Simulation summary

crystal  symmetry  theory  imaginary part of the interband dielectric function at 0.5 eV  imaginary part of the interband dielectric function at 0.75 eV  imaginary part of the interband dielectric function at 1 eV  imaginary part of the interband dielectric function at 1.25 eV  imaginary part of the interband dielectric function at 1.5 eV  imaginary part of the interband dielectric function at 2 eV
hexagonal BaPt₆B₂  P6/mmm  DFT-r2SCAN  26  34  38  25  16  12